Task: estimate the r2SCAN result for Sn diffusion along the symmetric tilt grain boundary of hcp Ru with boundary plane (11$\bar{2}$2) and tilt axis [1$\bar{1}$00] (remark: this method missed its lab check).
Answer: energy of the substitutional Sn above the most stable state of Sn there 0.00 eV and energy of the pair of substitutional Sn and a vacancy on Ru sites above the most stable state of Sn there 1.80 eV

Task: estimate the RPBE result for Sn migration along the Σ5 (210)[001] symmetric tilt grain boundary in fcc Ir (remark: the same calculation in r2SCAN missed its lab check).
Answer: energy of the substitutional Sn above the most stable state of Sn there 0.00 eV, energy of the pair of substitutional Sn and a vacancy on Ir sites above the most stable state of Sn there 0.18 eV and energy of the Sn interstitial or interstitialcy above the most stable state of Sn there 1.66 eV